Calculated properties

Calculations on RaY2F8 (C2/m) with r2SCAN meta-GGA yield an electronic permittivity by r2SCAN of 2.47.
Calculations on orthorhombic Ca$_{3}$MoN$_{4}$ (Pmn2$_{1}$, no. 31) with r2SCAN meta-GGA yield a shear modulus of 31 GPa and a Young's modulus of 82 GPa.
With Boltzmann equation in r2SCAN, with S's mass set to 139, we obtain for hexagonal VS (P6$_{3}$/mmc, no. 194) (temperature: 300, mass of: S, mass: 139.0) a mean width of the phonons, as a share of their frequency, at 300 K by the Boltzmann equation in r2SCAN, with one element's mass changed of 0.57 %, a share of the lattice thermal conductivity that is tunnelling between modes at 300 K by the Boltzmann equation in r2SCAN, with one element's mass changed of 0.46 %, a share of the heat-carrying phonons' scattering that is by four-phonon collisions at 300 K by the Boltzmann equation in r2SCAN, with one element's mass changed of 9.1 % and a free path beyond which half of the heat is carried at 300 K by the Boltzmann equation in r2SCAN, with one element's mass changed of 40.9 nm.
Calculations on Sc2CoIn (P4/mmm) with r2SCAN meta-GGA yield a density of 5.73 g/cm³, an energy above competing phases of -9 meV/atom, a cohesive energy of 4.26 eV/atom and a states at Fermi level of 0.44 per eV per atom.
Calculations on orthorhombic CaNb$_{2}$O$_{6}$ (Pbcn, no. 60) with strained cells' levels (r2SCAN, without spin-orbit coupling) yield an electrons' deformation potential of 1.2 eV.
With r2SCAN meta-GGA, we obtain for orthorhombic PuIn$_{5}$ (Cmmm, no. 65) a width of the hyperbolic range of photon energy of 0.00 eV, a chroma C* of 1, a lightness L* of 88.9, a redness a* of 0.00, a yellowness b* of -1 and a least plasma energy over polarisations of 2.66 eV.
Calculations on Fe7Ga (P4/mmm) with r2SCAN+rVV10 yield an energy of formation of -0.1 eV per atom.
Calculations on Mg3Ag3Zn8 (Pm-3m) (no spin) with r2SCAN meta-GGA yield a volume of 18 Å³ per atom.
Calculations on tetragonal V$_{5}$Ge (P4$_{2}$/mmc, no. 131) with r2SCAN meta-GGA yield a shear modulus of 89 GPa and a Young's modulus of 230 GPa.
With r2SCAN+U, we obtain for monoclinic Li$_{4}$Ni$_{3}$Mn$_{5}$O$_{16}$ (P2/m, no. 10) an energy of formation of -1.8 eV per atom.
Calculations on cubic In$_{3}$GaSb$_{4}$ (P$\bar{4}$3m, no. 215) with r2SCAN+rVV10 yield a volume of 33 Å³ per atom.
Calculations on tetragonal AgPN$_{2}$ (I$\bar{4}$2d, no. 122) with an independent-particle absorption spectrum (r2SCAN, shifted to HSE06's gap) yield a calculated height of the onset of absorption above the band gap of 1.03 eV, a birefringence at 589 nm of 0.041 and a refractive index at 589 nm of 2.30.